Calculated properties

IrAl (Pm3̄m), free-standing (110) slab, 0.64 nm thick,, 3 layers of atoms, upper face decorated with ordered oxygen adatoms (7.9 nm⁻²), J ∥ [001], T = 300 K by PBEsol + non-self-consistent spin-orbit coupling on rescaled r2SCAN geometries (remark: not checked against measurements) -> width-normalised Sharvin conductance GSh/W 7.20 G₀/nm, Sharvin conductance per unit area 0.880 ×10¹⁵ S/m², conductance per unit cross section relative to bulk in the ballistic limit 2.70, electrical conductivity normalized to the bulk value for the same constant relaxation time 2.28, ballistic conductance normalised by that of the bare film for the same transport direction 0.842
Mo (molybdenum) (Im3̄m), free-standing (111) slab, 0.46 nm thick,, conduction along [101̄] at 300 K, 5 atomic planes thick by PBEsol + non-self-consistent spin-orbit coupling on rescaled r2SCAN geometries (remark: not checked against measurements; very sensitive to the Fermi level) -> width-normalised Sharvin conductance GSh/W 1.72 G₀/nm, Sharvin conductance per unit area 0.296 ×10¹⁵ S/m², conductance per unit cross section relative to bulk in the ballistic limit 0.242, electrical conductivity normalized to the bulk value for the same constant relaxation time 0.0848
MoSi₂ (moly disilicide) (I4/mmm), free-standing (001) slab, 0.78 nm thick,, 6 atomic planes, both sides ending in Si 1.29 Å above the adjacent Mo plane as cut, ordered N overlayer adsorbed on the upper side at 9.7 atoms nm⁻², current in the [110] direction at 300 K by r²SCAN (remark: not checked against measurements) -> width-normalised Sharvin conductance GSh/W 6.04 G₀/nm, Sharvin conductance per unit area 0.598 ×10¹⁵ S/m², conductance per unit cross section relative to bulk in the ballistic limit 5.32, electrical conductivity normalized to the bulk value for the same constant relaxation time 3.65
TiSi₂ (titanium disilicide) (Cmcm), free-standing (010) slab, 0.9 nm thick,, [100] transport at 300 K, 6 atomic layers, two Si-terminated surfaces with an as-cut outer Si–Ti interlayer distance of 1.99 Å by r²SCAN (remark: not checked against measurements) -> width-normalised ballistic conductance for a chemical potential shift of -0.2 eV 10.9 G₀/nm, width-normalised ballistic conductance for a chemical potential shift of -0.1 eV 11.2 G₀/nm, width-normalised ballistic conductance for a chemical potential shift of +0.1 eV 8.56 G₀/nm, width-normalised ballistic conductance for a chemical potential shift of +0.2 eV 7.72 G₀/nm